With r²SCAN+rVV10, we obtain for monoclinic TaSb2(001) on a monoclinic As2Se3(010) substrate (remark: this method failed a lab check: work of separation) a work of separation of 1.99 J/m².
Calculations on the β-Al0.25In0.25Ga1.5O3/β-Al1.5In0.25Ga0.25O3 heterojunction, coherently strained to (010)-oriented β-Al1.5In0.25Ga0.25O3 with a dielectric-dependent hybrid + spin-orbit coupling (remark: this method failed a lab check: barrier for holes) yield a hole barrier from the first layer into the second of 0.262 eV.
Calculations on Ho2PtAl3 (P6_3/mmc, no. 194) with r²SCAN yield a density of 8.85 g/cm³ and a states at Fermi level of 0.702 per eV per atom.
With r²SCAN, we obtain for ScTc2SiC (Cmcm) a calculated band gap of 0.0 eV.
With r²SCAN+rVV10, we obtain for cubic BaF2(111) on a trigonal BaMg2As2(0001) substrate a work of separation of 1.26 J/m², a shortest distance across of 1.97 Å and an interface dipole of -1.68 eV.
With r²SCAN+rVV10, we obtain for rhombohedral Bi(0001) on a cubic GaP(111)B substrate (remark: this method failed a lab check: work of separation) a work of separation of 0.630 J/m².
Calculations on cubic BaZrO3(110) on an orthorhombic MgB7(010) substrate with r²SCAN+rVV10 yield a work of separation of 2.23 J/m², a shortest distance across of 1.46 Å and an interface dipole of -0.903 eV.
With HSE06 + spin-orbit coupling, we obtain for the GaN/Al0.25Ga0.75N heterojunction, coherently strained to (10−10)-oriented GaN (remark: this method failed a lab check: barrier for holes) a hole barrier from the first layer into the second of 0.155 eV.
With r²SCAN, we obtain for the (122) face of Zr3P (Pnma, no. 62) a surface energy of 1.8 J/m2.
Calculations on fcc Pt(111) on a hexagonal MoTe2(0001) substrate, fit 2 with r²SCAN+rVV10 with HSE06 band edges (remark: this method failed a lab check: a barrier's change between two metals on one substrate) yield an electron barrier of 0.554 eV and a hole barrier of 0.654 eV. In the lab, Pt on MoTe2 shows a Schottky barrier for holes of 40 meV (exfoliated channel, flat-band condition, thermionic emission).
With r²SCAN+rVV10 with HSE06 band edges, we obtain for orthorhombic PtSi(100) on a hexagonal AlN(10-10) substrate (remark: this method failed a lab check: a barrier's change between two metals on one substrate) an electron barrier of 3.03 eV and a hole barrier of 2.61 eV.
Calculations on the In0.5Ga0.5As/In0.1875Al0.8125As0.75Sb0.25 heterojunction, coherently strained to (001)-oriented InP with HSE06 + spin-orbit coupling yield an electron barrier from the first layer into the second of 0.864 eV, a hole barrier from the first layer into the second of 0.116 eV, a calculated first layer's gap of 0.652 eV and a calculated second layer's gap of 1.63 eV.